Cl-doped (11-21)[1-100] symmetric tilt grain boundary in hcp Ru, substituting for Ru, 1.19 solute atoms per nm² / DFT-r2SCAN / shortest Cl-Ru distance 2.32 Å / Bader charge of the Cl solute -0.52 e / expansion normal to the boundary, relative to the clean one 0.01 Å